Calculated properties

formula; space group; system; functional; remark; S at carrier concentration 1e+18 cm⁻³ and T = 600 K [μV K⁻¹]; S at carrier concentration 1e+19 cm⁻³ and T = 600 K [μV K⁻¹]; S at carrier concentration 1e+20 cm⁻³ and T = 600 K [μV K⁻¹]
MoBi2O6; Cmce, No. 64; n-type carriers; r2SCAN with spin–orbit coupling; The undoped crystal's own electrons and holes change the coefficient by 10 μV/K or more up to 10¹⁹ per cm³ at 600 K and up to 10¹⁹ at 900 K, and the second set's often at heavier doping and lower temperature too. Those values hang on the gap, and on giving electrons and holes the same relaxation time. r2SCAN usually makes a gap too narrow. HSE06 gives these bands a gap of 1.02 eV; -325; -317; -138